Computed values

- monoclinic indium monoselenide, 2D form, 2 layers: DFT (LDA) ionization energy 5.6 eV
- Sn2GeSiO8 (Cmm2), Bi substituting for Sn (site 1 of 2), 1 in 8: hybrid DFT (HSE06) (remark: doubtful) calculated max. energy gap near EF 0.917 eV, net spin magnetisation per cell 1 Bohr magnetons
- Pb₄Pt (Ccce, orthorhombic): PET-OMAD-S (machine-learned potential) bulk modulus 44 GPa
- WSiGe (Pmmn), (010) surface, 4.0 Å film: DFT (PBE) (remark: doubtful: it includes the strain energy of another functional's geometry) specific surface energy 1.8 J m⁻²
- Zn₂Al₂InScO₈ (Pm, monoclinic): SevenNet-l3i5 (machine-learned potential) VRH shear modulus G 61.80 GPa, VRH-averaged elastic modulus E 164.9 GPa, Γ-point frequency of the computational cell's topmost phonon branch 656.0 cm^-1, mixing energy relative to InAlZnO₄ and ScAlZnO₄ in the R3m structure 7.586 meV per atom
- ordered Ge₀.₅Si₂.₅N₄ (Pm, monoclinic), B dopant on a Si site (site 1 of 5), 1 in 10: DFT (PBEsol) calculated max. energy gap near EF 3.884 eV, calculated E_gap (HOMO-LUMO) 0.000 eV
- ordered Cd₀.₂₅Hg₀.₂₅Zn₀.₅S(010) (Cm, monoclinic), 9.9 Å film: DFT (PBE) E_vac − E_CBM 3.8 eV
- CoNiAs2 (Pnnm), (001) surface, 12.7 Å film: DFT (PBE) average nearest-neighbor distance ⟨dNN⟩ 2.354 Å, geometric slab thickness excluding atomic radii 11.12 Å, shortest interatomic distance 2.247 Å
- MoReS2Te2 (Imm2): DFT (PBE) average volume per atom 22 Å3/atom
- Au₅Sb (R32, rhombohedral), neutral Sb antisite on the Au site (next to 9 Au and 3 Sb), 24-atom cell, Sb-rich: PET-OMAD-S (machine-learned potential) defect formation energy 0.6 eV
- Ta₂HfC₃ (P-3m1, trigonal): DFT (PBEsol) cell parameter a 3.171 Å, lattice parameter c 15.60 Å
- SiO2 (C2221), (110) surface, 4.3 Å film: DFT (r2SCAN) E_vac − E_CBM 2.4 eV [lab value: SiO2 (amorphous): electron affinity 0.9 eV (298 K)]
- AlB2-type tantalum diboride (P6/mmm, hexagonal), P dopant on a B site, under +0.75% of biaxial strain in the (0001) plane, 12.5% P: DFT (LDA) density of states N(E) averaged over approximately EF ± 0.4 eV 0.397 states/eV per atom
- Te₄Se₅ (P1, triclinic): DFT (PBE) electron effective mass m* 0.14 m0
- Na2SbPN4 (I-4): DFT (LDA) mixing energy relative to NaPN₂ and NaSbN₂ in the I-42d structure 9.496 meV per atom, directional harmonic mean hole mass ⟨1/mh*⟩⁻¹ 1.570 m0, VRH shear modulus G 49.60 GPa, VRH-averaged elastic modulus E 126.9 GPa, Γ-point frequency of the computational cell's topmost phonon branch 894.4 cm^-1, Poisson's ratio from the Hill-averaged bulk and shear moduli 0.279
- ordered In₀.₅Al₀.₅As₀.₅Sb₀.₅(11-20) (P3m1, trigonal), 4.3 Å film: DFT (LDA) (remark: doubtful: it includes the strain energy of another functional's geometry) specific surface energy 0.5 J m⁻²
- SnSi₂Ge₃ (Imm2, orthorhombic): SevenNet-l3i5 (machine-learned potential) (remark: without LO-TO splitting) highest Γ-point phonon frequency 343 cm^-1
- K₂SbNbO₆ (Pmm2, orthorhombic), Ba dopant on a K site, 1 in 8: DFT (PBEsol) ΔE_sub -2.9 eV
- ordered In₀.₅Ga₀.₅As(11-20) (P3m1, trigonal), 10.3 Å film: DFT (PBEsol) ionization energy 5.0 eV
- wurtzite InAs (P63mc), (11-20) surface, 6.6 Å film: DFT (PBE) average nearest-neighbor distance ⟨dNN⟩ 2.656 Å, geometric slab thickness excluding atomic radii 4.834 Å, shortest interatomic distance 2.633 Å
- Pt₇Li (Fm-3m, cubic), Cu dopant on a Pt site (next to 2 Li and 10 Pt), 1 in 28: PET-OMat-S (machine-learned potential) ΔE_sub 0.0 eV
- aluminum monoxycarbide(11-20) (P-6m2, hexagonal), 3.5 Å film: DFT (PBE) calculated bandgap energy 2.5 eV
- SnRuSrBaO₆ (I-4, tetragonal): DFT (PBE) density 6.563 g/cc, average nearest-neighbor distance ⟨dNN⟩ 2.161 Å, cell parameter a 5.758 Å, lattice parameter c 8.254 Å, average nearest-neighbor distance around Sr (CN = 8) 2.735 Å, average nearest-neighbor distance around Ba (CN = 8) 2.808 Å
- SnTi₃(001) (Cmcm, orthorhombic), 4.7 Å film: DFT (PBE) workfunction 4.2 eV
- Cu (Fm-3m), neutral Cu vacancy, 27-atom cell: DFT (PBEsol) average nearest-neighbor outward relaxation at the defect site -0.025 Å, greatest distance moved by any host atom 0.025 Å
- arsenic telluride (C2/m, monoclinic), 2D form, 2 layers: PBE+D3(BJ) E_vac − E_CBM 4.2 eV
- Hf2NbZr2N5 (C2/m): SevenNet-0 (machine-learned potential) (remark: doubtful: the cell and its end members may not have kept one structure) mixing energy relative to Hf₃Zr₂N₅ and Nb₃Zr₂N₅ in the C2/m structure -23.26 meV per atom
- thallium chloride(001) (Fm-3m, cubic), 6.5 Å film: PET-OMAD-S (machine-learned potential) specific surface energy 0.1 J m⁻²
- Mn2CoNiAl2Si2 (P-4m2): revPBE density of states N(E) averaged over approximately EF ± 0.4 eV 0.441 states/eV per atom
- In4Ga2SeS5, sheet: SCAN (remark: doubtful) E_vac − E_CBM 4.4 eV
- ordered Al₀.₆₂₅In₀.₁₂₅Ga₀.₂₅Se, 2D form: DFT (PBE) (remark: doubtful) E_vac − E_CBM 3.8 eV
- Al₃AuLa (I4mm, tetragonal), neutral Al antisite on the Au site, 25-atom cell: DFT (PBE) density of states N(E) averaged over approximately EF ± 0.4 eV 0.269 states/eV per atom